Computed values

Compound, System, Theory, Remark, Result
transition state for MoCl5 + cyclo[OSiH2OSiH2OSiH2OSiH2] → Mo(OSiH2OSiH2OSiH2OSiH2Cl)Cl4 in the gas phase, doublet path; second reactant: a molecular model of a siloxane ring of four Si; surface modeled: silica, ωB97X-D3(BJ), -, length of the Mo-Cl bond being cleaved 2.49 angstrom; order of the breaking molybdenum-chlorine bond from Mayer analysis 0.60; length of the Si-O bond being cleaved 1.96 angstrom; order of the breaking silicon-oxygen bond from Mayer analysis 0.50; incipient Mo–O bond distance 1.97 angstrom; Mayer bond order of the developing molybdenum–oxygen bond 0.57
MoF6 + Al(CH3)2Cl → MoClF5 + Al(CH3)2F (gas-phase ligand exchange), -, ωB97X-D3(BJ), -, "Mo-Cl distance (new bond, first product) 2.24 angstrom; Mayer bond order between the newly bonded Mo and Cl atoms in the first product 1.19; Hirshfeld partial charge on the Mo atom of the first product 1.06 e; length of the new aluminum–fluorine bond in the second reaction product 1.67 angstrom; Mayer bond order of the new Al-F bond in the second product 1.06; Hirshfeld (stockholder) charge on the second product's Al atom 0.65 e"
gas-phase formation of Mo(SiH3)Cl3 and SiH3Cl from MoCl4 and Si2H6 by silylation, -, ωB97X-D3(BJ), -, "bond length r(Mo–Cl) (reactant 1, reacting bond) 2.22 angstrom; Mayer bond order in reactant 1 of the Mo–Cl bond involved in the reaction 1.12; q_Hirshfeld(Mo) in the first reactant 0.61 e; bond length r(Si–Si) for the reacting bond of reactant 2 2.33 angstrom; Si–Si Mayer BO (reacting bond of reactant 2) 0.95; q_Hirshfeld(Si) at the reaction site in reactant 2 0.2 e"
MoCl5 + Zn(C2H5)2 → Mo(C2H5)Cl4 + Zn(C2H5)Cl (gas-phase ligand exchange), -, ωB97X-D3(BJ), -, "bond length r(Mo–Cl) (reactant 1, reacting bond) 2.28 angstrom; Mayer bond order in reactant 1 of the Mo–Cl bond involved in the reaction 1.13; q_Hirshfeld(Mo) in the first reactant 0.65 e; reacting Zn-C bond distance in reactant 2 1.96 angstrom; Mayer bond order of the second reactant's reacting zinc–carbon bond 0.97; zinc partial charge in reactant 2 (Hirshfeld scheme) 0.48 e"
pre-reaction complex of the gas-phase ligand exchange MoOCl3 + AlH3 → MoH(O)Cl2 + AlH2Cl, S = 1/2, ωB97X-D3(BJ), -, Mo-Cl bond length (bond that breaks during the reaction) 2.24 angstrom; Mayer bond order of the Mo–Cl bond broken in the reaction 1.13; Al-H bond length (bond that breaks during the reaction) 1.75 angstrom; Mayer bond order of the Al–H bond broken in the reaction 0.43; d(Mo–H) for the bond formed by the reaction 1.87 angstrom; Mayer bond order of the Mo–H bond formed in the reaction 0.49
the gas-phase silylation MoOCl3 + SiH4 → MoO(SiH3)Cl2 + HCl, -, ωB97X-D3(BJ), -, "bond length r(Mo–Cl) (reactant 1, reacting bond) 2.24 angstrom; Mayer bond order in reactant 1 of the Mo–Cl bond involved in the reaction 1.09; q_Hirshfeld(Mo) in the first reactant 0.76 e; reacting H-Si bond distance in reactant 2 1.48 angstrom; Mayer bond order of the second reactant's reacting hydrogen–silicon bond 0.96"
gas-phase reaction MoOCl4 + cyclo[OSiH2OSiH2] → MoO(OSiH2OSiH2Cl)Cl3, second reactant: a molecular model of a siloxane ring of two Si; surface modeled: silica, ωB97X-D3(BJ), "the new group bends back onto the metal, which a surface may not allow", internuclear distance R(Mo-Cl) of the ruptured bond in the reaction product 3.16 angstrom; Mayer bond order (MBO) of the cleaved Mo–Cl bond in the product 0.20; product Mo-O bond length (bond formed by the reaction) 1.84 angstrom; MBO(Mo–O) for the new bond in the product 0.98; product Si-Cl bond length (bond formed by the reaction) 2.07 angstrom; MBO(Si–Cl) for the new bond in the product 1.06
MoCl4 + Al(CH3)3 → Mo(CH3)Cl3 + Al(CH3)2Cl (gas-phase ligand exchange), -, ωB97X-D3(BJ), -, "bond length r(Mo–Cl) (reactant 1, reacting bond) 2.22 angstrom; Mayer bond order in reactant 1 of the Mo–Cl bond involved in the reaction 1.12; q_Hirshfeld(Mo) in the first reactant 0.61 e; reacting Al-C bond distance in reactant 2 1.96 angstrom; Mayer bond order of the second reactant's reacting aluminum–carbon bond 1.05; aluminum partial charge in reactant 2 (Hirshfeld scheme) 0.59 e"
the gas-phase reaction MoOCl4 + Si(O)(OSiH3)2 → MoO(OSiCl(OSiH3)2)Cl3, "second reactant: a molecular model of a silanone, which is an Si=O; surface modeled: silica", ωB97X-D3(BJ), "the new group bends back onto the metal, which a surface may not allow", internuclear distance R(Mo-Cl) of the ruptured bond in the reaction product 3.18 angstrom; Mayer bond order (MBO) of the cleaved Mo–Cl bond in the product 0.17; product Mo-O bond length (bond formed by the reaction) 1.85 angstrom; MBO(Mo–O) for the new bond in the product 0.97; product Si-Cl bond length (bond formed by the reaction) 2.05 angstrom; MBO(Si–Cl) for the new bond in the product 1.09
post-reaction complex of the abstraction MoCl4 + SiH3 → MoCl3 + SiH3Cl in the gas phase, quartet spin state, ωB97X-D3(BJ), -, Mo-Cl bond length (bond that breaks during the reaction) 2.94 angstrom; Mayer bond order of the Mo–Cl bond broken in the reaction 0.20; d(Si–Cl) for the bond formed by the reaction 2.08 angstrom; Mayer bond order of the Si–Cl bond formed in the reaction 1.01
gaseous MoClBr4⁻, "triplet, anion of: tetrabromochloromolybdenum", ωB97X-D3(BJ), -, d(Mo–Cl) 2.257 angstrom; distance from the Mo centre to the nearest ligand Br atom 2.405 angstrom; longest Mo–Br distance from the central atom to a ligand 2.520 angstrom; narrowest Br–Mo–Br angle 90 degrees; θ_max(Br–Mo–Br) 180 degrees; smallest Br–Mo–Cl bond angle 90 degrees
first-order saddle point on the gas-phase ligand-exchange pathway from MoO2Cl2 + SiH(CH3)3 to MoH(O)2Cl + SiCl(CH3)3, singlet-state reaction, ωB97X-D3(BJ), -, length of the Mo-Cl bond being cleaved 2.46 angstrom; order of the breaking molybdenum-chlorine bond from Mayer analysis 0.64; length of the Si-H bond being cleaved 1.74 angstrom; order of the breaking silicon-hydrogen bond from Mayer analysis 0.34; incipient Mo–H bond distance 1.76 angstrom; Mayer bond order of the developing molybdenum–hydrogen bond 0.53